Calculated properties

At the r2SCAN+U level, Mg4VO5 (I4/m, tetragonal) shows a modulus of rigidity of 129 GPa and a Young's modulus E of 309 GPa.